First-principles data

EAM (force field) run on rhombohedral AlCu(10-11) surface [R-3m, No. 166], slab thickness = 4.8 Å finished: surface energy per unit area = 1.28 J/m2
DFT (LDA) run on rhombohedral AsBiInSb(11-20) surface [R3m, No. 160], slab thickness = 6.2 Å (remark: doubtful: it includes the strain energy of another functional's geometry) finished: surface energy per unit area = 0.53 J/m2
PET-OMAD-S (machine-learned potential) run on rhombohedral CoO2Pt(11-20) surface [R-3m, No. 166], slab thickness = 7.0 Å finished: surface energy per unit area = 1.90 J/m2
RPBE run on monoclinic Pb6S5Se(100) surface [C2/m, No. 12], slab thickness = 6.4 Å (remark: doubtful: it includes the strain energy of another functional's geometry) finished: surface energy per unit area = 0.37 J/m2
DFT-PBEsol run on β-molybdenum disilicide(0001) surface [P6222, No. 180], slab thickness = 13.1 Å finished: surface energy per unit area = 2.29 J/m2
PET-OMat-S (machine-learned potential) run on Cs2MgCdBr6 [P-3m1], (10-10) surface, 13.1 Å film finished: surface energy per unit area = 0.05 J/m2
PET-MAD-S 1.6 (machine-learned potential) run on trigonal Ca2ClSb(11-20) surface [P3m1, No. 156], slab thickness = 9.2 Å finished: surface energy per unit area = 0.53 J/m2
DFT-PBE run on monoclinic PdSi2Ti(010) surface [P21/m, No. 11], slab thickness = 3.5 Å finished: surface energy per unit area = 1.33 J/m2
DFT-PBEsol run on monoclinic CuNi(100) surface [C2/m, No. 12], slab thickness = 8.1 Å finished: surface energy per unit area = 1.98 J/m2
MACE-MPA-0 (machine-learned potential) run on CuPt-ordered Ga2PAs [R3m], (11-20) surface, 9.8 Å film finished: surface energy per unit area = 0.64 J/m2
EAM (force field) run on Ni [Fm-3m], (001) surface, 10.4 Å film finished: surface energy per unit area = 1.57 J/m2 [measured: Ni (Fm-3m): mean surface energy = 1.73 J/m²]
SevenNet-0 (machine-learned potential) run on gamma-TiCu [P4/nmm], (001) surface, 11.8 Å film finished: surface energy per unit area = 2.15 J/m2
vdW-DF-cx run on tetragonal MoNi(101) surface [P4/mmm, No. 123], slab thickness = 12.8 Å (remark: doubtful: it includes the strain energy of another functional's geometry) finished: surface energy per unit area = 2.86 J/m2
MACE-MPA-0 (machine-learned potential) run on NbVN2 [P3m1], (11-20) surface, 4.6 Å film finished: surface energy per unit area = 1.28 J/m2
DFT-r2SCAN run on wurtzite boron nitride(11-20) surface, slab thickness = 7.7 Å (remark: doubtful: it includes the strain energy of another functional's geometry) finished: surface energy per unit area = 2.34 J/m2
SevenNet-0 (machine-learned potential) run on antifluorite lithium telluride(111) surface, slab thickness = 11.3 Å finished: surface energy per unit area = 0.23 J/m2
SevenNet-l3i5 (machine-learned potential) run on tetragonal BiPb(110) surface [P4/mmm, No. 123], slab thickness = 9.8 Å finished: surface energy per unit area = 0.20 J/m2
DFT-PBEsol run on orthorhombic CuGeTi(100) surface [Cmcm, No. 63], slab thickness = 3.8 Å (remark: doubtful: it includes the strain energy of another functional's geometry) finished: surface energy per unit area = 1.93 J/m2
DFT-r2SCAN run on monoclinic GeHfSi3Ti(100) surface [C2, No. 5], slab thickness = 6.5 Å finished: surface energy per unit area = 1.76 J/m2
DFT (LDA) run on monoclinic Pb7S6Se(100) surface [C2/m, No. 12], slab thickness = 8.6 Å (remark: doubtful: it includes the strain energy of another functional's geometry) finished: surface energy per unit area = 0.54 J/m2
r²SCAN+rVV10 run on orthorhombic AsGaNiPd(100) surface [Pmn21, No. 31], slab thickness = 3.5 Å (remark: doubtful: it includes the strain energy of another functional's geometry) finished: surface energy per unit area = 1.27 J/m2
DFT-PBE run on Mn2SiGe [P21], (100) surface, 4.6 Å film finished: surface energy per unit area = 1.43 J/m2
DFT-r2SCAN run on tetragonal Al4CuRu(101) surface [P4/mmm, No. 123], slab thickness = 10.0 Å (remark: doubtful: it includes the strain energy of another functional's geometry) finished: surface energy per unit area = 1.30 J/m2
PET-OMat-S (machine-learned potential) run on epsilon-tantalum mononitride(10-10) surface [P-62m, No. 189], slab thickness = 16.5 Å finished: surface energy per unit area = 2.12 J/m2